| formula | system | functional | remark | shift of the top interface's electron barrier from the stoichiometric interface's [eV] |
|---|---|---|---|---|
| a shorted capacitor of wurtzite Al0.67Sc0.33N (0001) between Al(111) electrodes | 8 cation planes thick, ordered alloy with zigzag chains of the rarer cation, fcc Al strained to fit the film, abrupt single-domain model, with 1/3 H added for each outermost cation at its top interface, polarized away from the top interface | RPBE on r2SCAN+rVV10 geometries | not checked against measurements; an electrode reconstructed; an electrode reconstructed in the reference capacitor | 0.04 |
| MFM capacitor at V = 0 (film: Pca21 Hf0.5Zr0.5O2 (111), both electrodes: Ru (0001)) | 6 cation planes thick, ordered alloy, hcp Ru strained to fit the film, abrupt single-domain model, polarization counted from cubic fluorite, with 1/2 O removed for each outermost cation at its top interface, polarized away from the top interface | LDA on r2SCAN+rVV10 geometries | not checked against measurements | -0.20 |